{"formula": "GaF3(01-12) at its fivefold site", "case": "reaction Ga(NMe2)2* + F* + HNMe2(g) → Ga(NMe2)3* + HF(g) at a top Ga atom (originally bonded to 5 F), 2.01 nm² cell", "xc": "r2SCAN+rVV10", "remark": "not checked against measurements; a state may be metastable", "reaction energy of the ligand uptake step [eV]": 0.27}
{"formula": "anatase cell of 16 TiO2 units with 2 Sc and 1 Mo occupying Ti positions", "case": "most stable of the configurations tested, unstressed P-4m2 structure, axes as in ideal anatase with a ≤ b, single-domain constant-strain values at 0 K", "xc": "r2SCAN+rVV10 with PBEsol's Born charges and ε∞", "remark": "this method missed its lab check; the soft mode is very sensitive to the pseudopotentials", "b-axis relative permittivity between −1 and +1 MV/cm": 67.2, "change in polarization along b on applying 1 MV/cm [μC/cm²]": 5.86, "stored energy density U under an electric field of 1 MV/cm along b [J/cm³]": 2.59}